Calculated properties

* (001)-oriented polar orthorhombic ZrO$_{2}$ (space group Pca2_1) between short-circuited (110)-oriented tungsten electrodes, 8 cation planes thick, bcc W strained to fit the film, abrupt single-domain model, polarization counted from cubic fluorite, with 1/2 O removed and 1/2 F added for each outermost cation at its top interface, polarized toward the top interface, at the interface that the polarization points toward: r2SCAN+rVV10 (remark: not checked against measurements) areal density of Zr(film)–W(electrode) contacts 27.5 per nm², min. contact length (film Zr to electrode W) 2.78 Å, mean contact distance between the film's zirconium and the electrode's tungsten atoms 3.24 Å
* YAl$_{3}$N$_{4}$ (Cm), Re-for-Y substitution (ReY), an ordered alloy: r²SCAN (remark: this charge state isn't settled) nearest-neighbour Re–N distance, charge state 0 1.98 Å, Re off-site displacement, q = 0 0.20 Å, nearest-neighbour Re–N distance, charge state -2 1.83 Å, Re off-site displacement, q = -2 0.64 Å
* 4H-carborundum (P6$_{3}$mc), Si–F defect pair (Si$_{C}$–F$_{i}$), in its lowest form at each charge: DD-r2SCAN (remark: not checked against measurements) lowest eigenvalue of the elastic dipole tensor in charge state +3, with the Fermi level at the VBM (positive for lattice expansion) -0.9 eV, middle eigenvalue of the elastic dipole tensor, charge state +3, E$_{F}$ at the valence band maximum (positive for lattice expansion) 35.0 eV, P$_{1}$ in the +3 charge state for E$_{F}$ = E$_{v}$ (elastic dipole principal values ordered P$_{1}$ ≥ P$_{2}$ ≥ P$_{3}$, positive for dilatation of the crystal) 42.2 eV
* the reaction SiHF* → SiF* + H* on Si-terminated Mo5Si3(110): harmonic transition-state theory on RPBE//rev-vdW-DF2 (remark: the barrier may be too low, as DFT didn't follow the whole path) log10 of the rate constant of the forward reaction in s⁻¹ at 200 °C 7.7, log10 of the rate constant of the forward reaction in s⁻¹ at 300 °C 8.5, log10 of the rate constant of the forward reaction in s⁻¹ at 400 °C 9.1, log₁₀(k_−1/s⁻¹), reverse step, per site with θ = 1 for each reacting adsorbate, T = 300 °C 7.0
* reaction Rh(EtCp)(cod)* → Rh(cyclo[C(CHCH3)CHCHCHCH])(cod)* + H* on Rh(211) precovered with 1.1 (EtCp) per nm², 1.78 nm² cell, cod: 1,5-cyclooctadiene: r2SCAN+rVV10//rev-vdW-DF2 (remark: the same calculation in rev-vdW-DF2 missed its lab check on clean surfaces' barriers; the slab's lower magnetic state isn't used) TS energy vs. gas-phase reactant -2.65 eV, transition-state energy relative to that on the clean surface, both referenced to the gas phase 0.78 eV
* low quartz (silicon(IV) oxide), Mg–P defect pair (MgSi–PSi), net spin 1 μB at charge 0 and 0 μB at charge -1: r²SCAN (remark: this method missed its lab check) trap level E$_{t}$ − E$_{v}$ (−/0) 1.63 eV, trap depth E$_{c}$ − E$_{t}$ (−/0) 4.98 eV
* aqueous [RhCl3(H2O)3], octahedral, singlet: ωB97M-V/SMD//B3LYP-D4 with no outer waters highest occupied MO energy -9.672 eV, orbital energy of the possibly diffuse LUMO -0.545 eV, implicit-solvent free energy of solvation -126.8 kJ/mol, dipole moment μ 6.23 D
* amorphous 2:1:3 indium-gallium-zinc oxide, O atom (bonded to 3 In and 1 Zn; 3.80 Å from the defect) at an O vacancy (charge 0; the missing O was bonded to 2 In and 2 Zn; nearest metals In at 1.6 Å, Zn at 1.8 Å, In at 2.3 Å, Zn at 2.5 Å and Zn at 3.4 Å): r²SCAN (remark: not checked against measurements; a learned potential made the glass; with the core hole its sign may differ) initial-state contribution to the O 1s binding energy shift from the average over O atoms in the defect-free film 0.12 eV, change in the atom's initial-state O 1s binding energy on introducing the defect 0.17 eV
* amorphous Ga-Zn-O with Ga:Zn = 1:2, Zn atom (bonded to 4 O at 1.88 to 2.10 Å) (the lower in coupling of 2 such), defect-free, quenched sample 7: LAK on r2SCAN geometries (remark: such values missed their lab check; a learned potential made the glass) electric quadrupole interaction constant C_Q(⁶⁷Zn) 21.6 MHz
* C on S's site beside C on S's site in the same plane in free-standing monolayer 2H-MoS2: rev-vdW-DF2 (remark: such values missed their lab check) trap depth E$_{c}$ − E$_{t}$ (2−/−) -0.52 eV
* diffusion of Si atoms along the Σ5 (210) symmetric tilt grain boundary ([001] tilt axis) in bcc Mo: r²SCAN (remark: this method missed its lab check) excess energy of Si on a substitutional site over the most favorable Si configuration there 0.00 eV, energy of the Si_Mo–V_Mo pair relative to the most stable Si state there 1.19 eV, ΔE$_{int}$ for Si (interstitial or interstitialcy, relative to the most stable Si state there) 1.57 eV
* pristine In$_{0.5}$Ga$_{0.5}$As(110), surface Ga atom (bonded to 3 As, and to N of the adsorbate; 0.6 Å below the adsorbate-free surface's top heavy atom) beside intact adsorbed aniline, coverage 0.69 per nm²: r2SCAN on r2SCAN+rVV10 geometries (remark: the alloy is an ordered stand-in) ground-state Bader charge of Ga 0.79 e, atoms-in-molecules (AIM) charge on Ga with the core vacancy present and its charge counted 0.73 e
* a parallel bilayer of GaS midway between AbbA BccB and AbbA CaaC stacking, under a vertical pressure of 1 GPa, sites lettered from the bottom, anions in capitals: optB86b-vdW (remark: not checked against measurements) energy (enthalpy) relative to AbbA BccB stacking 21.22 meV per unit cell, interlayer spacing d (between the facing atomic planes) 3.077 Å
* clean (100) surface of germanium with p(2×2) ordering of buckled dimers, Al atom (in C4H10AlO; bonded to O and C, and to 2 Ge of the surface) of the adsorbed product of the step AlMe2(OiPr) → AlMe(OiPr)* + Me*, coverage 0.78 per nm²: HSE06 ΔSCF on r2SCAN+rVV10 geometries (remark: its lab check passed, but had no case like this; its calibration, in a metal, may not carry over; the product may have lower forms) E$_{B}$(Al 2p3/2) (adsorbate-free surface E$_{vac}$ = 0, calibrated to one experimental line) 78.66 eV
* layered h-Al$_{0.75}$Sc$_{0.25}$N (constrained flat) doped with 2.08 cat.% Si and with C on 2.08% of the anion sites, stress-free, one quasi-random Al35Sc12SiCN47 cell: r2SCAN+rVV10 (remark: not checked against measurements) a-axis lattice parameter 3.388 Å, lattice parameter c 4.265 Å
* slab model of the monoclinic ZrO$_{2}$ ($\bar{1}$11) surface (P21/c, free-standing, 5 cation layers), at -3% biaxial strain, bare: r2SCAN+rVV10 (remark: this method missed its lab check) relative change in interlayer spacing from the bulk value for cation layers 1 and 2 (layer 1 at the surface, mean of the two faces) 1.5 %, relative change in interlayer spacing from the bulk value for cation layers 2 and 3 (layer 1 at the surface, mean of the two faces) 1.7 %
* interstitial H near the interface of pseudomorphic Si on Si0.75Ge0.25(001), 6.8 Å into the Si from interface 1, bonded to 2 Si at charge +1, bonded to 1 Si at charge -1: r²SCAN (remark: one site in one model; its depth differs with its charge; the same calculation in HSE06 missed its lab check) thermodynamic charge transition level ε(+1/-1) referenced to the Si$_{0.75}$Ge$_{0.25}$ valence band maximum 0.37 eV
* wurtzite gallium mononitride (P6$_{3}$mc), Ca-for-Ga substitution (CaGa), charge +1, spin 1, about Cs symmetry, nucleus: Ga with 4 N at 1.94 to 1.95 Å, 4.68 Å from the atom with the most spin, mean of 2 alike: HSE06 spin density integrated over the atom's Voronoi cell 0.003 electrons, l = 1 component of the spin population in the atom's PAW sphere 0.004 electrons, atomic d spin population ρ$_{d}$ (PAW sphere) 0.002 electrons
* Mn substitutional at the Pt site of freestanding single-layer 1T-PtSe$_{2}$: dielectric-dependent range-separated hybrid r2SCAN (remark: such values missed their lab check) trap level E$_{t}$ − E$_{v}$ (−/0) 1.87 eV, trap depth E$_{c}$ − E$_{t}$ (−/0) 0.61 eV, absolute (0/-1) transition level (vacuum level = 0) -4.57 eV, trap level E$_{t}$ − E$_{v}$ (2−/−) 2.76 eV, trap depth E$_{c}$ − E$_{t}$ (2−/−) -0.29 eV, absolute (-1/-2) transition level (vacuum level = 0) -3.68 eV
* H-covered diamond(001)-2×1, reaction NH2(g) + H* → NH3(g) (abstraction by a radical) at a surface C atom, 1.01 nm² cell: HSE06-D3(BJ)//r2SCAN+rVV10 with a CCSD(T) cluster correction (remark: r2SCAN+rVV10 missed its lab check on barriers) activation energy with respect to the adsorbed reactant 0.43 eV, ΔE$_{TS}$ with reactants at infinite separation as reference 0.32 eV, activation energy of the reverse reaction starting from the adsorbed products 0.65 eV, energetic span of the reaction path, desorption included (largest rise from any state to a later one) 0.43 eV
* SnS-type SiGeSe$_{2}$ monolayer, SiSe side up and GeSe side down, in a form with no polar shift, on its own relaxed lattice: r2SCAN+rVV10 (remark: not checked against measurements; the gap closes away from the polar form, so it's sensitive to the k-mesh) energy difference ΔE relative to the polar phase 213.78 meV per 4-atom cell
* MgZnO$_{2}$(Pmc21):Si_Mg 12.5%, 2.6×10²¹ cm⁻³, ordered alloy, periodic array of neutral dopants, at the undoped r2SCAN lattice, no spin-orbit coupling: LAK on r2SCAN geometries (remark: the same calculation in HSE06 missed its lab check) increase in the optical gap ΔE$_{g}$,opt (undoped host, rigid bands, equal electron density) 2.204 eV, optical mass m$_{opt}$ of the unperturbed host bands filled to the same electron concentration 0.742 m₀, unscreened intraband plasma energy ħω_p of the dopant-free host with the Fermi level rigidly shifted to the same electron density 3.14 eV
* gas-phase conversion of Ru(OH)Cl$_{3}$ to Ru(OH)$_{2}$Cl$_{2}$ via protonolysis by H$_{2}$O with release of HCl: CCSD(T)//ωB97X-D3(BJ) (remark: the same calculation in ωB97M-V missed its lab check on activation energies; the saddle lies below the separated products; its basis overbinds saddles with such heavy atoms, so the barrier is probably too low) enthalpy of activation at 298 K (singlet pathway, from separated reactants) -0.7 kJ/mol
* amorphous Ga-Zn-O with Ga:Zn = 1:5, Zn atom (bonded to 4 O; 2.45 Å from the defect) at interstitial H (charge -1; as a hydroxyl; nearest metals Ga at 2.4 Å, Zn at 2.4 Å, Zn at 2.8 Å, Zn at 3.0 Å and Zn at 3.1 Å): r²SCAN (remark: not checked against measurements; a learned potential made the glass; metals trap two of the electrons, and in HSE06 such forms are almost never as stable as charge +1; includes a lasting rearrangement of the glass; without the cell's charged background, about 0.2 eV higher per unit of positive charge; with the core hole its sign may differ) initial-state contribution to the Zn 1s binding energy shift from the average over Zn atoms in the defect-free film -0.02 eV, change in the atom's initial-state Zn 1s binding energy on introducing the defect -0.16 eV